Calculated properties

MgCdTe2(110) (space group Pmc2_1, No. 26), 4.0 Å film | r2SCAN | surface energy: 0.26 J/m²
Cu2HgGeS3Se (space group Cm), (010) surface, 3.9 Å film | PBEsol | surface energy: 0.47 J/m²
RhGa3(100) (space group P4_2/mnm, No. 136), 16.2 Å film | r2SCAN | surface energy: 1.43 J/m²
CrAsSe(001) (space group P2_13, No. 198), 12.1 Å film | MACE-MPA-0 (machine-learned potential) | surface energy: 0.59 J/m²
PtCu(001) (space group I4_1/amd, No. 141), 20.9 Å film | PBEsol | surface energy: 2.13 J/m²
CsRu2As2 (space group I4/mmm), (101) surface, 15.5 Å film | SevenNet-l3i5 (machine-learned potential) | surface energy: 0.85 J/m²
WRu2Zn(110) (space group Fm-3m, No. 225), 6.4 Å film | vdW-DF3-opt1 (remark: doubtful: it includes the strain energy of another functional's geometry) | surface energy: 2.79 J/m²
Rb2Pt3S4 (space group Fmmm), (110) surface, 5.5 Å film | HISS+SOC (remark: doubtful: it includes the strain energy of another functional's geometry) | surface energy: 0.84 J/m²
Pd6Sb2P(10-10) (space group P-62m, No. 189), 12.0 Å film | r2SCAN | surface energy: 0.71 J/m²
VWMoGe6(100) (space group Fmm2, No. 42), 7.0 Å film | r2SCAN | surface energy: 1.66 J/m²
MgZn4Se5 (space group I-4), (100) surface, 9.0 Å film | PBEsol | surface energy: 0.77 J/m²
WRh2(010) (space group Pnma, No. 62), 6.5 Å film | PET-OMAD-S (machine-learned potential) | surface energy: 2.66 J/m²
TlNiGaF6(11-20) (space group P312, No. 149), 5.2 Å film | r2SCAN | surface energy: 0.49 J/m²
Mn3Ge(10-11) (space group P6_3/mmc, No. 194), 9.0 Å film | r2SCAN (remark: doubtful) | surface energy: 1.43 J/m²
Mg2LaPt(010) (space group Cmcm, No. 63), 10.3 Å film | r2SCAN+SOC (remark: doubtful: it includes the strain energy of another functional's geometry) | surface energy: 0.91 J/m²
LaPtAuGa2 (space group P4/nmm), (110) surface, 4.4 Å film | PET-OMAD-S (machine-learned potential) | surface energy: 0.97 J/m²
Ir4RhAl5(110) (space group P4/mmm, No. 123), 6.3 Å film | PBEsol | surface energy: 2.21 J/m²
SrTiN2 (space group P4/nmm), (100) surface, 13.5 Å film | HSE06 | surface energy: 1.30 J/m²
MgAu8Ga2(110) (space group C2/m, No. 12), 7.7 Å film | r2SCAN (remark: doubtful: it includes the strain energy of another functional's geometry) | surface energy: 0.86 J/m²
KLi2AsBr6 (space group R-3), (11-20) surface, 10.0 Å film | PBEsol | surface energy: 0.18 J/m²
V4Ru4Ir5(101) (space group I4/m, No. 87), 10.5 Å film | r2SCAN | surface energy: 3.18 J/m²
Sr2PdAg (space group P21/m), (010) surface, 4.6 Å film | r2SCAN+SOC (remark: doubtful: it includes the strain energy of another functional's geometry) | surface energy: 0.66 J/m²
WRh8(110) (space group I4/mmm, No. 139), 11.4 Å film | rev-vdW-DF2 (remark: doubtful: it includes the strain energy of another functional's geometry) | surface energy: 2.67 J/m²
CuInSn(101) (space group P4_2/mmc, No. 131), 3.6 Å film | vdW-DF-cx (remark: doubtful: it includes the strain energy of another functional's geometry) | surface energy: 0.80 J/m²
InNbO4(110) (space group C2/m, No. 12), 11.1 Å film | PBEsol | surface energy: 0.68 J/m²
MnP-type PdGe(110) (space group Pnma, No. 62), 6.1 Å film | HSE06 (remark: doubtful: it includes the strain energy of another functional's geometry) | surface energy: 1.26 J/m²
Cs4IrO4 (space group C2/m), (010) surface, 6.7 Å film | LDA (remark: doubtful: it includes the strain energy of another functional's geometry) | surface energy: 0.51 J/m²
Pb2SO4F2(001) (space group C2/c, No. 15), 12.3 Å film | MACE-MPA-0 (machine-learned potential) | surface energy: 0.25 J/m²
ZrCoC(10-10) (space group P-62m, No. 189), 20.6 Å film | LDA (remark: doubtful: it includes the strain energy of another functional's geometry) | surface energy: 2.94 J/m²
trigonal Na3InCl6(0001) (space group P-31c, No. 163), 18.5 Å film | r2SCAN+D4 | surface energy: 0.17 J/m²
NiAlS2(110) (space group I-42d, No. 122), 5.5 Å film | PBEsol | surface energy: 0.52 J/m²
MoGeSi(100) (space group P4/nmm, No. 129), 5.1 Å film | r2SCAN+SOC (remark: doubtful: it includes the strain energy of another functional's geometry) | surface energy: 2.10 J/m²